Calculated properties

compound & symmetry & system & theory & largest screened d-shell local moment in the paramagnetic phase [Bohr magnetons] & largest equal-time local magnetic moment of any d shell [Bohr magnetons] & mass enhancement factor \\
\hline
NbMo2Si6 & C222 & -2% biaxial strain in the (001) plane & PBEsol+DMFT & 0.096 & 1.697 & 1.086 \\